formula & system & theory & remark & rise of the departing fragment at 13.35 fs [Å] & rise of the departing fragment at 24.68 fs [Å] & rise of the departing fragment at 40.73 fs [Å] & rise of the departing fragment at 58.73 fs [Å] & rise of the departing fragment at 85.73 fs [Å] & rise of the departing fragment at 121.73 fs [Å] \\
\hline
originally bare monoclinic HfO2(-111) on which O has been replaced by 2 Br at 3.1 per nm² & recoil ejection of Hf from the surface, kick along the outward normal to the Hf atom, which has 5 Hf-O and 2 Hf-Br bonds to the surface and lies 2.43 Å below the highest atom, 1.31 nm² cell at 0 K, one trajectory after a recoil of 18.24 eV, the departing fragment being the kicked atoms with any ligands that hung on them, less any that have broken away & r²SCAN molecular dynamics & may be off, as the trajectory didn't conserve energy well & 0.58 & 1.02 & 1.55 & 2.02 & 2.54 & 3.03 \\